DFT-PBE run on VSSe, sheet, -0.5% biaxial strain in its plane finished: magnetic moment per atom = 0.3 Bohr magnetons per atom
DFT-PBEsol run on SbFeO2F2 [C2/c], at 4 GPa finished: magnetic moment per atom = 0.0 Bohr magnetons per atom
PBE+U run on copper indium fluoride (CuInF4) [Cmmm], +3.6% shear strain between [010] and [100] finished: magnetic moment per atom = 0.0 Bohr magnetons per atom
DFT-HSE06 run on sodium iron oxide (NaFeO2) [R-3m], spins alternating (10-11) planes finished: magnetic moment per atom = 0.0 Bohr magnetons per atom
DFT-PBE run on titanium tantalum oxide (TiTaO4) [I-4m2], -2% uniaxial strain along [100] finished: magnetic moment per atom = 0.1 Bohr magnetons per atom
DFT (LDA) run on intermetallic Co3Cu2 [Immm], +0.8% uniaxial strain along [100] finished: magnetic moment per atom = 0.9 Bohr magnetons per atom
DFT-PBEsol run on intermetallic NiAgCu [P3m1] finished: magnetic moment per atom = 0.1 Bohr magnetons per atom
HSEsol run on chromium selenide (CrSe2) [P-3m1], +3% uniaxial strain along [11-20] finished: magnetic moment per atom = 0.8 Bohr magnetons per atom
TPSS run on antiperovskite MgCo3C [Pm-3m] finished: magnetic moment per atom = 0.2 Bohr magnetons per atom
DFT-PBE run on intermetallic FePtPdNi [Pmmm], +3% biaxial strain in the (001) plane finished: magnetic moment per atom = 1.2 Bohr magnetons per atom
DFT (LDA) run on intermetallic MnRuPtCo [P4mm], on the lattice of MnFePtCo finished: magnetic moment per atom = 1.3 Bohr magnetons per atom
DFT-PBE run on bismuth iron oxide (BiFeO3) [R3m] finished: magnetic moment per atom = 0.6 Bohr magnetons per atom; vs experiment: BiFeO3 (perovskite): saturation moment per atom = 0.01 μB (in a saturating field, 5 K, weak ferromagnetism of canted antiferromagnet, epitaxial film, SQUID magnetometry)
DFT-PBE run on FeCoNi2 [R-3m] finished: magnetic moment per atom = 1.3 Bohr magnetons per atom
DFT-r2SCAN run on intermetallic MnAl [Pm-3m] finished: magnetic moment per atom = 1.7 Bohr magnetons per atom
DFT-PBEsol run on zirconium chromium nitride (ZrCrN2) [P-6m2] (remark: not the ground state) finished: magnetic moment per atom = 0.7 Bohr magnetons per atom
PBE+U run on Na4CuCrF8 [P4/mmm] finished: magnetic moment per atom = 0.3 Bohr magnetons per atom
DFT-r2SCAN run on chromium niobium oxide (CrNbO4) [I-4m2] finished: magnetic moment per atom = 0.5 Bohr magnetons per atom
DFT-PBE run on SrFeCO2 [P4/mmm], spins ferromagnetic finished: magnetic moment per atom = 0.3 Bohr magnetons per atom
DFT-r2SCAN run on intermetallic PdCo2MnNi4 [P-4m2] finished: magnetic moment per atom = 1.3 Bohr magnetons per atom
DFT-r2SCAN run on Fe6GeSi [P4/mmm], +2% biaxial strain in the (001) plane finished: magnetic moment per atom = 1.9 Bohr magnetons per atom
PBE+U run on GdCu2Al10 [Cmcm] finished: magnetic moment per atom = 0.6 Bohr magnetons per atom
DFT (LDA) run on WTi2VO8 [Cmm2] finished: magnetic moment per atom = 0.2 Bohr magnetons per atom
DFT-PBE run on manganese telluride (MnTe2) [Pa-3], on the lattice of RuTe2 (remark: doubtful) finished: magnetic moment per atom = 0.9 Bohr magnetons per atom
revTPSS run on lead cobalt zinc selenide (Pb2CoZnSe4) [P4/mmm] (remark: doubtful) finished: magnetic moment per atom = 0.2 Bohr magnetons per atom
DFT (LDA) run on CuAgCr2Ti2S8 [Imm2] finished: magnetic moment per atom = 0.4 Bohr magnetons per atom
DFT-PBEsol run on lanthanum iron oxide (LaFeO3) [R-3c], at 3 GPa finished: magnetic moment per atom = 0.6 Bohr magnetons per atom; vs experiment: LaFeO3 (orthorhombic perovskite, Pnma) at ambient pressure: saturation moment per atom = 0.0088 μB (single crystal, in a saturating field, weak ferromagnetic moment of canted antiferromagnet)
LDA (VWN)+U run on CoNiF4 [Cmmm], +3.6% biaxial strain in the (001) plane finished: magnetic moment per atom = 0.2 Bohr magnetons per atom
DFT-r2SCAN run on Tl3CrO3 [I-43m] finished: magnetic moment per atom = 0.0 Bohr magnetons per atom
DFT-PBEsol run on Cu2CoAl [P-3m1], +1.5% uniaxial strain along [0001], other dimensions held finished: magnetic moment per atom = 0.0 Bohr magnetons per atom
PBE+U run on cobalt palladium oxide (Co5PdO8) [R-3m] finished: magnetic moment per atom = 0.1 Bohr magnetons per atom
DFT-PBEsol run on manganese gallium nitride (Mn3GaN) [Pm-3m], -0.8% biaxial strain in the (001) plane finished: magnetic moment per atom = 0.6 Bohr magnetons per atom
DFT-r2SCAN run on iron zinc chromium oxide (Fe5Zn3Cr4O16) [C222] finished: magnetic moment per atom = 0.1 Bohr magnetons per atom